At the r2SCAN meta-GGA level, Hf2TcAl in Fm-3m, #225 shows an enthalpy of formation of -0.46 eV per atom.

At the r2SCAN meta-GGA level, Ca5CuPb3 in P63/mcm, #193 shows an enthalpy of formation of -0.54 eV per atom.

According to r2SCAN+rVV10, Nb3Cl7 in Cmce, #64 has an enthalpy of formation of -1.60 eV per atom.

At the r2SCAN meta-GGA level, α-Zr5Si4 shows an enthalpy of formation of -0.95 eV per atom. When it is measured, the formation enthalpy is -195.3 kcal/mol (298 K).